Calculated properties

Within HISS, W(Hf) in ferroelectric orthorhombic HfO₂ (total magnetization (μB): 0 for q = +2, 1 for q = +1) (remark: from an extrapolated curve; such barriers missed their lab check, and real ones can be far lower) is found to have an E_b,n (classical, CC diagram, q = +2 before capture) of 1.71 eV.
Ge on Al's site next to a vacancy of O in α-Al2O3 (space group R-3c) (net spin 1 μB at charge 0 and 0 μB at charge -1) was studied in HISS (remark: such barriers missed their lab check, and real ones can be far lower), where its E_b,n (classical, CC diagram, q = 0 before capture) equals 0.34 eV and its Marcus-theory energy barrier to electron capture, initial charge 0 equals 0.31 eV.